{"compound": "TiMo2VTe8", "space_group": "Pm", "system": "2D sheet, 2-layer", "method": "DFT (LDA)", "remark": "doubtful", "work function [eV]": 5.04}
{"compound": "HfTiB2", "space_group": "Pmn21", "system": "(100) surface, 9.4 Å film", "method": "DFT (PBE)", "work function [eV]": 3.75}
{"compound": "LaAl3", "system": "(0001) film, about 9 Å thick, with Au for the outermost Al", "method": "DFT (PBEsol)", "work function [eV]": 3.61}
{"compound": "SbGaSe2Te", "space_group": "R3m", "system": "2D sheet, 2-layer", "method": "PBE+D3(BJ)", "remark": "doubtful", "work function [eV]": 4.15}
{"compound": "(10-10)-oriented NbTiN2 surface", "space_group": "P-3m1", "system": "5.0 Å slab", "method": "DFT (r2SCAN)", "work function [eV]": 4.05}
{"compound": "HfPtSi2", "space_group": "Pmc21", "system": "(010) surface, 6.8 Å film", "method": "DFT (PBEsol)", "work function [eV]": 3.43}
{"compound": "GeS2", "system": "gallium at the germanium position (Ga_Ge) in a sheet, 12.5% Ga doping", "method": "DFT (PBEsol)", "work function [eV]": 5.71}
{"compound": "(001)-oriented Li2AgSn2 surface", "space_group": "I4_1/amd", "system": "9.9 Å slab", "method": "DFT (PBEsol)", "work function [eV]": 3.97}